r2SCAN gives Sc3S4 [C2/m] a ΔE$_f$ of -2.2 eV atom⁻¹.
r2SCAN+D3(BJ) gives monoclinic N$_2$Te$_3$O [Cc] (remark: doubtful) a ΔE$_f$ of 0.3 eV atom⁻¹.
PBEsol predicts that orthorhombic chromium manganese aluminum boride CrMn$_2$AlB$_4$ [Pmmm] has a ΔE$_f$ of -0.5 eV atom⁻¹.
PET-OMAD-S (machine-learned potential) gives tetragonal Sr$_2$AgBi intermetallic [P4/mmm] (initial structure: P4/mmm, variant 2) a ΔE$_f$ of -0.6 eV atom⁻¹.
LAK gives rhombohedral Ta$_3$W$_5$ intermetallic [R32] (remark: doubtful: it includes the strain energy of another functional's geometry) a ΔE$_f$ of 0.1 eV atom⁻¹.
MACE-MPA-0 (machine-learned potential) predicts that trigonal sodium lithium actinium phosphide NaLi$_2$AcP$_2$ [P-3m1] has a ΔE$_f$ of -0.9 eV atom⁻¹.
HSE06 predicts that orthorhombic silver oxide Ag$_2$O [Imma] (remark: doubtful: it includes the strain energy of another functional's geometry) has a ΔE$_f$ of 0.0 eV atom⁻¹. Experimentally, Ag2O (Pn-3m) has a formation enthalpy of -31.1 kJ/mol (298.15 K).
r2SCAN gives orthorhombic bismuth niobium oxide Bi$_3$NbO$_7$ [C222$_1$] (remark: doubtful: it includes the strain energy of another functional's geometry) a ΔE$_f$ of -1.9 eV atom⁻¹.
PET-OMat-S (machine-learned potential) predicts that orthorhombic HgZn$_4$S$_4$Te [Imm2] has a ΔE$_f$ of -0.6 eV atom⁻¹.
HSE06 predicts that monoclinic Hg$_3$Zn$_2$CdS$_3$Se$_3$ [Cm] has a ΔE$_f$ of -0.5 eV atom⁻¹.
PBEsol predicts that triclinic scandium bismuth telluride ScBiTe$_3$ [P-1] has a ΔE$_f$ of -0.7 eV atom⁻¹.
MS-PBEl predicts that monoclinic potassium gold tin germanide K$_4$Au$_4$SnGe [C2] (remark: doubtful: it includes the strain energy of another functional's geometry) has a ΔE$_f$ of -0.3 eV atom⁻¹.